aminated monoclinic HfO2(001), with 3.8 bridging NH2 and 3.8 bridging OH per nm², etch step *Hf + *OH + HF(g) + H2O(g) → *Hf-F + H2O(g) + H2O(g) (HF turning OH into H2O, with H2O as the proton's relay), 1.06 nm² cell
functional: RPBE//r2SCAN+rVV10
remark: not checked against measurements; a barrierless path may exist; other bonds change too; the path doesn't form the gaseous product; the surface is metastable, as it has a lower form
reverse barrier (from the adsorbed products): 0.87 eV

amorphous In-Ga-Zn oxide (In:Ga:Zn = 1:1:2), O atom (bonded to 3 In and 1 Zn; 2.77 Å from the defect) at an O vacancy (charge +2; the missing O was bonded to 2 In and 2 Zn; nearest metals Zn at 2.3 Å, In at 2.3 Å, In at 2.4 Å, Zn at 2.9 Å and Zn at 3.2 Å)
functional: r2SCAN
remark: not checked against measurements; a learned potential made the glass; includes a lasting rearrangement of the glass; without the cell's charged background, about 0.2 eV higher per unit of positive charge; with the core hole its sign may differ
initial-state O 1s binding-energy shift (relative to its element's mean in the defect-free film): 0.35 eV
initial-state O 1s binding-energy shift (relative to the same atom without the defect): 0.70 eV

rutile GeO2 (space group P42/mnm), As on Ge's site next to a vacancy of O, charge 0, spin 1/2, about Cs symmetry, nucleus: O with 3 Ge at 1.86 to 1.96 Å, 1.96 Å from the atom with the most spin, mean of 2 alike
functional: r2SCAN on HSE06 geometries
remark: this charge is never the stable one
quadrupole coupling eQVzz/h of ¹⁷O: 7.67 MHz
net spin on the atom (in its Voronoi cell): 0.060 electrons

O transfer from adsorbed HCOOH to the surface, leaving adsorbed CHOH, on Ir(211) already bearing 1.6 MeCp ligands per square nanometer, 1.82 nm² cell
functional: optB88-vdW//rev-vdW-DF2
remark: not checked against measurements
reaction energy (each species adsorbed separately): -0.64 eV

anatase (titanium dioxide), substitutional vanadium impurity at the Ti site, charge +2, spin 1/2, about C1 symmetry, nucleus: V with 6 O at 1.69 to 2.09 Å, part of the defect, 2.09 Å from the atom with the most spin
functional: PBEsol on HSE06 geometries
remark: a lower, rearranged state exists
net spin on the atom (in its Voronoi cell): -0.024 electrons

short-circuited SrNbO3(001)/wurtzite GaN(0001)/SrNbO3(001) capacitor with NbO2-terminated electrodes, 8 cation planes thick, cubic perovskite SrNbO3 strained to fit the film, single domain
functional: LDA on r2SCAN+rVV10 geometries
remark: not checked against measurements; an interface reacted; sensitive to the k-mesh
out-of-plane electric field in the film (negative if it opposes the polarization): 1.1 MV/cm

initially bare Ru(0001), after adsorbing 4.0 I per nm², reaction 1/2 I2(g) → I(surface), 0.76 nm² cell
functional: RPBE//r2SCAN+rVV10
remark: r2SCAN+rVV10 missed its lab check
mean reaction energy (from zero up to this coverage): -1.85 eV
mean reaction energy (from 1.3 per nm² up to this coverage): -1.84 eV

O_i near the a-SiO2/a-InGaZnO4 interface, 3.7 Å into the amorphous InGaZnO4 from interface 1, bonded to 1 O at charge +2, bonded to 2 Ga + 1 In at charge -2, Fermi level at the VBM of amorphous InGaZnO4, against O2 molecules
functional: HISS
remark: one site in one model; the defect moves or rebonds away from this site; not checked against measurements
formation energy (charge 0): 1.06 eV

gallium zinc oxide (amorphous, 2 Ga per 1 Zn), Ga atom (bonded to 4 O; 3.46 Å from the defect) at interstitial H (charge +1; as a hydroxyl; nearest metals Ga at 2.3 Å, Zn at 2.6 Å, Zn at 2.6 Å, Ga at 3.0 Å and Zn at 3.3 Å)
functional: r2SCAN
remark: such values missed their lab check; a learned potential made the glass
quadrupole coupling C_Q of ⁷¹Ga: -23.8 MHz
field-gradient asymmetry η: 0.68

β-Si3N4(0001) surface with 6.0 NH2 groups and 6.0 NH groups per nm², etch step (*N)SiF3 + PF3(g) → *N(PF2) + SiF4(g) (PF3 breaking the last Si-N back bond; once the site has reacted with 2 HF), 1.50 nm² cell
functional: transition-state theory on r2SCAN+rVV10
remark: this method missed its lab check on barriers
log10 of the rate of crossing the barrier in s⁻¹ (from the gas at 1 Torr, per free site, 25 °C): -26.3
log10 of the rate of crossing the barrier in s⁻¹ (from the gas at 1 Torr, per free site, 250 °C): -14.8
log10 of the rate of crossing the barrier in s⁻¹ (from the gas at 1 Torr, per free site, 600 °C): -8.5
log10 of the rate constant of crossing the barrier in s⁻¹ (from the adsorbed state, 25 °C): -20.9
log10 of the rate constant of crossing the barrier in s⁻¹ (from the adsorbed state, 250 °C): -7.2
log10 of the rate constant of crossing the barrier in s⁻¹ (from the adsorbed state, 600 °C): 0.1

theta-alumina, Mg–Hf defect pair (Mg_Al–Hf_Al), charge +1, spin 1/2, on the Al site with 6 O at a mean 1.93 Å and the Al site with 6 O at a mean 1.93 Å, about C1 symmetry, nucleus: Mg with 6 O at 1.97 to 2.09 Å, part of the defect, 2.08 Å from the atom with the most spin
functional: PBEsol on HSE06 geometries
remark: HSE06, which gave the structure, may spread the hole too far; the isotropic part lacks core polarization
isotropic ²⁵Mg hyperfine coupling a: 1.48 MHz
axial ²⁵Mg hyperfine coupling b (A∥ = a + 2b): -0.13 MHz

N diffusion along the coincidence interface of Ru(0001) with Ta-terminated WC-type TaN(0001), matched at 16:13 surface cells, rotated by 13.9°, TaN strained by 2.2% and 2.2%
functional: PBEsol
remark: the same calculation in r2SCAN missed its lab check; an idealized interface
activation energy including any defect formation (along [2-1-10]): 2.56 eV
activation energy including any defect formation (along [01-10]): 2.56 eV
activation energy in the easiest direction minus the bulk's: 1.49 eV
activation energy in the easiest direction minus the bulk's, plus the segregation energy: -1.54 eV

the aqueous oxidation of the Si-Ge bond of Si(GeH3)2(OH)-GeH3 (a cluster model of SiGe) by H2O2 with HCl, 3 further explicit waters, etchant at 1 mol/L, its parts already together, multistep oxidation
functional: ωB97M-V/C-PCM//B3LYP-D4
remark: this method missed its lab check; a structure keeps a stray imaginary mode; ωB97M-V's barriers for Ge and SiGe are far above those from measured etch rates
Gibbs energy barrier at 25 °C (largest rise from the reactants or any minimum reached first): 101.9 kJ/mol
log10 of the Eyring rate per bond in s⁻¹ (25 °C, 1 mol/L of preassociated etchant): -5.1

Si(111), with one OH on each top Si atom, ordered monolayer of the aminosilane C12H29NSi (O-H* + R-SiMe2(NMe2) → O-SiMe2R* + HNMe2, R = octyl), 3.13 molecules per nm², 2 per cell
functional: r2SCAN+rVV10 on rev-vdW-DF2 geometries
remark: not checked against measurements; includes a rearrangement of the surface
reaction energy per molecule (from the uncoated surface and the gas, negative if favourable): -0.95 eV

amorphous In-Ga-Zn oxide (In:Ga:Zn = 3:2:1), O atom (neighbours In at 2.06 Å (which has 5 O), In at 2.07 Å (5 O), In at 2.08 Å (6 O); 2.41 Å from the defect) at an O vacancy (charge +2; the missing O was bonded to 4 In; nearest metals In at 2.4 Å, In at 2.4 Å, In at 2.6 Å, In at 2.7 Å and Ga at 3.3 Å)
functional: LAK on r2SCAN geometries
remark: such values missed their lab check; a learned potential made the glass; includes a lasting rearrangement of the glass
quadrupole coupling C_Q of ¹⁷O: 3.97 MHz
field-gradient asymmetry η: 0.46

the aqueous cleavage of the Si-O bond of Si(OH)2F-OSi(OH)3 (a cluster model of SiO2) by HF, no further explicit waters, etchant at 1 mol/L, an alternative to the lowest path found, associative path
functional: DLPNO-CCSD(T)/CBS//B3LYP-D4 plus ωB97M-V/SMD solvation
remark: this method missed its lab check
Gibbs energy barrier at 25 °C (largest rise from the reactants or any minimum reached first): 114.9 kJ/mol

uncoated beta-Mo2N(001), ordered monolayer of the thiol C4H10S (R-SH → RS* + ½ H2, R = butyl)
functional: r2SCAN+rVV10 on rev-vdW-DF2 geometries
remark: not checked against measurements; r2SCAN+rVV10's magnetism here may be an artefact; the uncoated surface has a lower, rebuilt form; a small difference, which magnifies errors
reaction energy per added molecule (on going from 3.69 to 5.54 per nm², negative if favourable): -2.0 eV

clean (10-10) surface of GaN, Xe atom (bonded to 2 F) of intact adsorbed XeF2, coverage 1.01 per nm²
functional: HSE06 ΔSCF on r2SCAN+rVV10 geometries
remark: its lab check passed, but had no case like this; at best metastable, as a reacted form is lower; less sure, as electrons probably drifted into a level that the hole pulls down
core-level Xe 3d5/2 binding energy (from the vacuum level of the adsorbate-free surface, calibrated to one measured line): 676.20 eV

rhombohedral YOF (space group R-3m), Ni on Y's site
functional: r2SCAN with HSE06 band edges
remark: this method missed its lab check on levels
zero phonon line (electron capture at charge 0): 4.27 eV
relaxation energy (electron capture at charge 0): 1.27 eV
mean phonon energy (electron capture at charge 0): 63 meV
lower bound on the Huang Rhys factor (electron capture at charge 0): 20.2
classical barrier to nonradiative capture (electron capture at charge 0): 1.76 eV
emission width at 300 K (electron capture at charge 0): 0.73 eV

PF3(ads) → PF2(ads) + F(ads) on tetragonal MoSi2(110) (Mo/Si termination)
functional: r2SCAN+rVV10//rev-vdW-DF2
remark: not checked against measurements
reaction energy (each species adsorbed separately): 0.36 eV

alpha-quartz silica (space group P3221, No. 154), Na–B defect pair (Na_i–B_Si), charge +1, spin 1/2, about C1 symmetry
functional: r2SCAN on HSE06 geometries
remark: not fully relaxed
net spin on all the B atoms: 0.00 electrons
net spin on all the Na atoms: 0.00 electrons
net spin on all the O atoms: 1.01 electrons
net spin on all the Si atoms: -0.01 electrons

NH2 adsorbed on Al/Co-terminated CoAl(110) precovered with 6.6 AlCl per nm², 0.91 nm² cell
functional: rev-vdW-DF2
net Bader charge on the adsorbate: -0.65 e
work function change on adsorption: -0.11 eV
highest harmonic wavenumber of the adsorbate: 3426 cm-1

clean (010) surface of β-Ga2O3, N atom (bonded to 2 C, and to Ga of the surface) of intact adsorbed pyridine, coverage 0.73 per nm²
functional: PBEsol ΔSCF on r2SCAN+rVV10 geometries
remark: not checked against measurements; the surface is metastable, as it has a lower form; less sure, as electrons probably drifted into a level that the hole pulls down
core-level N 1s binding-energy shift (relative to N bonded to 2 C in gaseous pyridine): 1.58 eV

2H-aluminum nitride, Li–Li defect pair (Li_Al–Li_Al), in its lowest form at each charge
functional: HSE06
remark: the spin is unsure; not checked against measurements
change in formation energy at a hydrostatic volume change of -1.5% (charge -1, Fermi level at the valence band top): 168 meV
change in formation energy at a hydrostatic volume change of +1.5% (charge -1, Fermi level at the valence band top): -186 meV
change in formation energy at -2% biaxial strain in the (001) plane (charge -1, Fermi level at the valence band top): 346 meV
change in formation energy at +2% biaxial strain in the (001) plane (charge -1, Fermi level at the valence band top): -575 meV
change in formation energy at -1% strain under uniaxial stress along [100] in the most favourable orientation (charge -1, Fermi level at the valence band top): -36 meV
change in formation energy at +1% strain under uniaxial stress along [100] in the most favourable orientation (charge -1, Fermi level at the valence band top): -157 meV